WOCl₄/SiCl₄/H₂ thermal ALD of WSi₂ (dosed in that order) on Si-terminated t-WSi₂(112) (t = tetragonal) (doses: 10 Pa for 2 s then 100 Pa for 10 s then 100 Pa for 10 s, with 5 s purges) was studied in a mean-field microkinetic model on optB88-vdW//rev-vdW-DF2 (worse than guessing on published processes) (remark: this model missed its lab check; some by-products' volatility is assumed; saturation is unsure, as dense layers rebuild the surface; no growth of WSi2, with solid WCl2 favoured; that may be false, as this functional puts deposition too far uphill), where its net Si growth per cycle (200 °C) equals 0.00 atoms/nm² and its net W growth per cycle (200 °C) equals 0.00 atoms/nm².
Within a mean-field microkinetic model on r2SCAN+rVV10//rev-vdW-DF2 (worse than guessing on published processes), the TiBr₄/SiH₂Cl₂ thermal ALD process for TiSi₂ on Si-terminated TiSi₂(111) (C54 phase) (doses: 10 Pa for 2 s then 100 Pa for 10 s, with 5 s purges) (remark: this model missed its lab check; saturation is unsure, as dense layers rebuild the surface; etching; that may be false, as this functional puts deposition too far uphill) is found to have a net Si growth per cycle (400 °C) of -0.92 atoms/nm² and a net Ti growth per cycle (400 °C) of -0.46 atoms/nm².
TaSi₂-on-TaSi₂(10-12) thermal ALD (Si-terminated starting surface, TaI₅ pulse, then SiH₄ pulse, then H₂ pulse) (doses: 10 Pa for 2 s then 100 Pa for 10 s then 100 Pa for 10 s, with 5 s purges) was studied in a mean-field microkinetic model on r2SCAN+rVV10//rev-vdW-DF2 (worse than guessing on published processes) (remark: this model missed its lab check; growth from the precursor alone may be false; some by-products' volatility is assumed; saturation is unsure, as dense layers rebuild the surface; etching; that may be false, as this functional puts deposition too far uphill; the amount may depend on the film's assumed reach), where its net Si growth per cycle (300 °C) equals -0.57 atoms/nm², its net Ta growth per cycle (300 °C) equals -0.28 atoms/nm², its net Si growth per cycle (400 °C) equals -10 atoms/nm² and its net Ta growth per cycle (400 °C) equals -5.0 atoms/nm².